Compound  Symmetry  System  Functional  Result
Hf6GaBi2  P-62m  -  hybrid DFT (HSE06)  near-Fermi-level density of states (DOS, window half-width ≈ 0.2 eV) 0.246 states/eV per atom
Co<sub>2</sub>Si<sub>3</sub>  #164  (0001) facet, 13.9 Å thick film  DFT (LDA)  near-Fermi-level density of states (DOS, window half-width ≈ 0.2 eV) 0.526 states/eV per atom; spin polarization near E<sub>F</sub> 2.00 %; max. atomic spin moment m<sub>s</sub> 0.262 μB
Mg<sub>2</sub>ScPd  #216  (110) facet, 7.1 Å thick film  r²SCAN+rVV10  near-Fermi-level density of states (DOS, window half-width ≈ 0.2 eV) 0.788 states/eV per atom
millerite (NiS)  #160  (11-20) facet, 14.1 Å thick film  DFT (r2SCAN)  near-Fermi-level density of states (DOS, window half-width ≈ 0.2 eV) 0.348 states/eV per atom